DFT results

ScZr2AgCu2Al3 in Amm2 was studied in DFT-PBEsol, where its volume per atom equals 17 Å^3/atom.

CoCu5 in P4/mmm (+1.5% uniaxial strain along [001]) was studied in DFT-r2SCAN, where its average transverse strain equals -0.535 %.

Sc2Co3Ir in R-3m was studied in DFT-PBEsol, where its C33 equals 331.9 GPa, its C44 equals 85.05 GPa, its Poisson's ratio (Hill) equals 0.310, its speed of sound (longitudinal, polycrystalline) equals 5.773 km/s, its S-wave velocity of the polycrystalline material equals 3.030 km/s and its Debye temperature derived from elastic moduli equals 422.0 K.

Within DFT-r2SCAN, In3Ga2Al2P7 in R3m is found to have a lowest optical-branch frequency at the BZ center (negative for an imaginary mode) of 37.57 cm⁻¹, a Tr(κL)/3 at room temperature of 31.27 W m-1 K-1, a κ_lat ⊥ c at room temperature of 37.35 W m-1 K-1, a c-axis κ_lat at room temperature of 19.11 W m-1 K-1 and an orientation-averaged phonon thermal conductivity at room temperature for isotopically pure material of 31.78 W m-1 K-1.

Within DFT-r2SCAN, Nb3Ru in Immm is found to have a formation enthalpy of -0.2 eV atom⁻¹.

Within DFT-r2SCAN, MgCdZn2Te2S2 in P2 is found to have an electron band mass of 0.17 mₑ.

Within DFT-HSE06, ZrCu2 in Cmcm is found to have a lowest optical-branch frequency at the BZ center (negative for an imaginary mode) of 66.85 cm⁻¹.

BaSb2O6 in P4/mmm (+2% biaxial strain in the (001) plane, other dimensions held) was studied in revTPSS, where its electronic density of states near the Fermi level (within about 0.2 eV) equals 0.256 states/eV per atom.

Sc2BiAs in R-3m was studied in PET-OMAD-S (machine-learned potential), where its C44 equals 58.00 GPa, its Poisson's ratio (Hill) equals 0.278, its speed of sound (longitudinal, polycrystalline) equals 4.283 km/s, its S-wave velocity of the polycrystalline material equals 2.377 km/s and its Debye temperature derived from elastic moduli equals 277.9 K.

MgTaAu2 in Pmmm was studied in DFT (LDA), where its formation enthalpy equals -0.3 eV atom⁻¹.

As measured, Sr3Sc2Cu2O5S2 (I4/mmm) has a band gap of 3.14 eV (undoped). Within DFT-r2SCAN, Sr3Sc2Cu2O5S2 in I4/mmm is found to have a theoretical direct gap Eg,dir of 2.258 eV.

Within DFT-r2SCAN, Sr2CdO3 in Immm is found to have a formation enthalpy of -2.3 eV atom⁻¹.

HfRuCuSi2 in I-4m2 was studied in TM, where its formation enthalpy equals -0.6 eV atom⁻¹.

Within PET-MAD-S 1.6 (machine-learned potential), SrYIr4 in F-43m (remark: without LO-TO splitting) is found to have a top zone-centre optical mode of 188 cm⁻¹.

LiZrPdIn in F-43m was studied in TASK, where its hole conductivity effective mass (directional harmonic mean) equals 0.572 mₑ.

Within DFT (LDA), Ba3MoS6 in C2/m (remark: doubtful: it includes the strain energy of another functional's geometry) is found to have a formation enthalpy of -1.4 eV atom⁻¹.

La2W4SiGe3C2 in I4mm (uniaxially strained by -1.6% along [110]) was studied in DFT-r2SCAN, where its theoretical Eg equals 0.0 eV.

Within MACE-MPA-0 (machine-learned potential), ScZn3AlO6 in R3m is found to have a Hill-averaged shear modulus GH of 55.67 GPa, an E_VRH of 149.4 GPa, a C11 of 243.2 GPa, a C12 of 122.3 GPa, a C13 of 105.8 GPa and a C33 of 265.7 GPa.

Ga2AlP2Sb in I-4m2 (at p = 3 GPa) was studied in DFT-r2SCAN, where its lattice parameter a equals 3.977 angstrom, its lattice parameter c equals 16.76 angstrom, its crystal density equals 4.385 g/cc, its mean nearest-neighbor separation equals 2.402 angstrom, its shortest Sb–X distance (X in the first shell) equals 2.557 angstrom and its longest Sb bond length in the first coordination shell equals 2.557 angstrom.

Ga5Al3Sb4As4 in Amm2 (uniaxially strained by -1.5% along [100]) was studied in B1WC, where its theoretical direct gap Eg,dir equals 0.901 eV.

Within TPSS, InAlTe3 in R32 is found to have an electronic density of states near the Fermi level (within about 0.2 eV) of 0.096 states/eV per atom.

Within DFT-r2SCAN, NbMnCoGa in F-43m is found to have a volume per atom of 13 Å^3/atom.

Ba2CaAl in P4/mmm was studied in DFT-PBEsol, where its theoretical Eg equals 0.0 eV.

MgAs4 in P21/c was studied in DFT-r2SCAN, where its electron band mass equals 0.32 mₑ.

TaSiP in P4/nmm was studied in DFT-PBEsol, where its electronic density of states near the Fermi level (within about 0.2 eV) equals 0.229 states/eV per atom, its Hill-averaged shear modulus GH equals 112.0 GPa, its E_VRH equals 280.8 GPa, its C11 equals 330.6 GPa, its C12 equals 119.2 GPa and its C13 equals 96.27 GPa.

CdZrGeO5 in C2/c was studied in MACE-MPA-0 (machine-learned potential), where its lowest optical-branch frequency at the BZ center (negative for an imaginary mode) equals -41.19 cm⁻¹.

Within MACE-MPA-0 (machine-learned potential), TiMoGe in I4/mmm is found to have a formation enthalpy of -0.5 eV atom⁻¹.

Within SG4, PdIn2SnBi in P3m1 is found to have a lowest optical-branch frequency at the BZ center (negative for an imaginary mode) of 58.34 cm⁻¹.

Sc2SbBi in P63/mmc (at p = 1.5 GPa) was studied in SevenNet-0 (machine-learned potential) (remark: without LO-TO splitting), where its top zone-centre optical mode equals 183 cm⁻¹.

Within AM05, Sc2BiS in C2/m is found to have a theoretical Eg of 0.0 eV.

Within BEEF-vdW, BaIr in R-3m (remark: doubtful) is found to have a c-axis Drude plasma frequency of 1.539 eV.

In4GaP3Sb2 in R3m was studied in DFT (LDA) (remark: doubtful: it includes the strain energy of another functional's geometry), where its formation enthalpy equals -0.1 eV atom⁻¹.